SrLa2(110) slab (I4/mmm), 10.6 Å slab by r²SCAN+SOC → density of states within about 0.2 eV of the Fermi level 1.504 states/eV per atom
Ta2Co3Cu3(010) slab (Cm), 5.4 Å slab by HISS → density of states within about 0.2 eV of the Fermi level 0.370 states/eV per atom
Mg8AuAl2(001) slab (Immm), 7.1 Å slab by HSE06 (remark: doubtful) → density of states within about 0.2 eV of the Fermi level 0.512 states/eV per atom
Y2MnAuC (P4/mmm), N substituting for C, 1 in 6 by SOGGA (remark: doubtful: it includes the strain energy of another functional's geometry) → substitution energy -2.55 eV
Zr5ZnSn3 (P63/mcm), point defect Al_Zn, 1-in-4 replacement by r2SCAN → density of states within about 0.4 eV of the Fermi level 0.655 states/eV per atom
ScZnCrO4 (Imma) by r²SCAN+rVV10 → largest spin moment on one atom 2.535 μB
ZrFe4P2 (P42/mnm), neutral point defect Fe_Zr, 28-atom supercell, elemental reference states by PBEsol → defect formation energy 3.70 eV
MgSc4Ag5 (P4/mmm), neutral point defect V_Ag (site 3 of 3), supercell size: 40 atoms by PBEsol → density of states within about 0.4 eV of the Fermi level 0.905 states/eV per atom
Mg5Ta4 (I4/mmm) by AM05 → density of states within about 0.4 eV of the Fermi level 0.580 states/eV per atom
BaUSi2O8 (Cmcm), neutral O interstitial, 24-atom cell, from the pure elements by SCAN+rVV10 (remark: doubtful: it includes the strain energy of another functional's geometry) → defect formation energy 2.79 eV
Ba2Se3 (Cmc21), Cs substituting for Ba, 1 in 12 by r2SCAN → net spin moment of the cell 1 μB, largest spin moment on one atom 0.171 μB
SrYAgSTe2(010) slab (Cmcm), 14.3 Å slab by HISS → electron affinity 2.16 eV